DFT results

According to PBEsol, the substitutionally Ru-doped Σ5 (210)[001] symmetric tilt GB in fcc Cu (one ruthenium atom for every 0.14 nm² of grain boundary, elongated normal to it at 0 K with transverse dimensions constrained, 30-site bicrystal of least width 3.6 Å, boundaries separated by 12 Å, strain based on the clean bicrystal's length, positive values tensile) has a normal component of stress at 0% extension of -1.1 GPa, a normal component of stress at 3% extension of 5.4 GPa, a normal component of stress at 6% extension of 10.7 GPa, a normal component of stress at 9% extension of 14.7 GPa, a normal component of stress at 12% extension of 17.6 GPa and a normal component of stress at 15% extension of 19.8 GPa.